DFT results

oxygen vacancy (V_O) close to the interface between amorphous HfO2 and amorphous In2O3, 3.2 Å deep in the a-HfO2 layer measured from interface 1, bonded to 3 Hf
functional: r²SCAN
remark: one site in one model; shallow levels aren't counted; the defect moves or rebonds away from this site; a nearby site is lower; a lower state of another sort isn't counted; a lower structure may be missing
stable charge across the gap of amorphous In2O3: 2 e